At the hybrid DFT (HSE06) level, Al_{Si} in silica (Pnnm, #58) (sublattice concentration 1/16) shows a calculated maximum gap around the Fermi energy of 5.358 eV, a calculated E_LUMO − E_HOMO of 1.793 eV, a cell spin magnetic moment of 1 μ_B and a maximum atom-resolved spin moment of 0.403 μ_B. In the lab, undoped SiO2 (amorphous) shows a band gap of 8.9 eV (approximate). At the DFT (r2SCAN) level, Ni4Al2Si5Ge (P1, #1) shows an average DOS within approximately ±0.4 eV of the Fermi level of 0.191 states/eV per atom and an energy of mixing ΔE_mix (reference states: Ni2AlGe3 and Ni2AlSi3, both in space group C2221) of 3.969 meV per atom. According to hybrid DFT (HSE06), Hf_{Y} (10-fold site) in Y3Pd2 (R-3, #148) (sublattice concentration 1/18) has an average DOS within approximately ±0.4 eV of the Fermi level of 0.798 states/eV per atom. According to PET-OMAD-S (machine-learned potential), Ti4Ag4Cu4AlGa3 (P-43m, #215) has a bulk elastic modulus of 125 GPa. According to DFT (LDA), Al_{Cu}[0] in Ti3CuAl2 (P2/m, #10) (periodic cell with 24 atoms) has an average DOS within approximately ±0.4 eV of the Fermi level of 0.931 states/eV per atom. According to BLYP, Sn_{Al} in Cs2LiAlCl6 (P-3m1, #164) (x_Sn = 25%) has a cell spin magnetic moment of 1 μ_B and a maximum atom-resolved spin moment of 0.295 μ_B. According to hybrid DFT (HSE06), MgCd3Te4 (P-43m) has a bulk elastic modulus of 39 GPa. At the DFT (r2SCAN) level, HgGeSb2 (I-42d, #122) shows a length of lattice vector a of 6.382 Å, a unit-cell parameter c of 12.38 Å, a density ρ of 6.805 g/cm^3, a mean NN distance of 2.705 Å and a minimum distance between any two atoms of 2.671 Å. According to DFT (LDA), a 2D sheet of NbMoSe2Te2 (Cm, #8) (1L) has an average DOS within approximately ±0.2 eV of the Fermi level of 0.753 states/eV per atom. At the DFT (PBEsol) level, Sr2PtI (P21/m) shows a frequency of the lowest Γ-point optical mode (negative values denote imaginary frequencies) of 47.53 cm⁻¹. At the PET-OMAD-S (machine-learned potential) level, SrYAu2Zn2 (P-3m1, #164) shows a volume per atom of 22.2 Å^3/atom. According to DFT (r2SCAN), the (10-10) surface of Ag5Cu4 (P-3m1) (9.6 Å film) has a WF of 4.30 eV. According to GAM, the (11-20) surface of Sc2TeSe (R-3m) (13.8 Å film) (remark: doubtful: it includes the strain energy of another functional's geometry) has a surface energy per unit area of 0.58 J m⁻². At the rVV10 level, a sheet of SnPt3S2Se6 (Pm) (2 layers) (remark: doubtful) shows an ionization potential (IP) of 5.70 eV. According to hybrid DFT (HSE06), Rh_{Si} in C-type lutetium pyrosilicate (x_Rh = 25%) has a length of lattice vector a of 6.635 Å, a lattice constant b of 9.133 Å, a unit-cell parameter c of 4.772 Å, a mean dopant-site bond length (CN = 4) of 1.900 Å and a relative change in volume per atom of 1.893 %. According to MACE-MPA-0+D3(BJ) (machine-learned potential), Zn2SbPI2 (Pm, #6) has an energy of mixing ΔE_mix (reference states: ZnSbI and ZnPI, both in space group Cmcm) of 12.51 meV per atom.